Compound & Space group & System & Method & Remark & Surface energy γ [J/m^2] \\
\hline
Bi11MnO11(SO3)6F & P1 & (110) surface & r2SCAN & perhaps lowered by a distortion & 0.4 \\
monoclinic CdMg$_8$Na$_7$OF$_{23}$(10-1) slab & Pm & - & r2SCAN+rVV10 & - & 0.8 \\
monoclinic Mo$_3$LiB$_8$(112) slab & C2/m & - & r2SCAN & - & 1.8 \\
trigonal Mg$_2$Ca$_4$Sb$_2$S$_3$(01-12) slab & P-3m1 & - & r2SCAN+rVV10 & - & 0.7 \\
CaW6O12 & R-3 & (13-41) surface & r2SCAN & - & 1.4 \\
hexagonal Zr$_3$B$_4$Bi$_2$(0001) slab & P-6m2 & - & r2SCAN & - & 0.0 \\
Hf2Sb & I4/mmm & (001) surface & r2SCAN & - & 1.2 \\
NbMnCo3Si & R3m & (11-23) surface & r2SCAN & - & 2.5 \\
orthorhombic RhRu$_2$Ge$_3$(001) slab & P2$_1$2$_1$2$_1$ & - & r2SCAN & - & 1.4 \\
trigonal InSb$_2$Se$_6$(20-21) slab & P-31m & - & r2SCAN+rVV10 & - & 0.3 \\
trigonal GaMg$_{15}$Ca$_7$LiO$_{24}$(10-13) slab & P3m1 & - & r2SCAN & may be polar & 1.2 \\
Ho$_2$Ge$_2$O$_7$ pyrogermanate(101) slab & - & - & r2SCAN & - & 1.4 \\